Calculated properties

When $\mathrm{Ca_{Al}}$-$\mathrm{Hf_{Al}}$ in α-Al$_2$O$_3$ (charge -2, atom: O with 2 Al at 1.82 Å, 1 Ca at 2.08 Å and 1 Hf at 2.09 Å, 2.1 Å from the defect) is calculated with HSE06 ΔSCF on r2SCAN geometries (remark: such values missed their lab check), the O 1s core-level shift relative to the perfect crystal is -1.97 eV.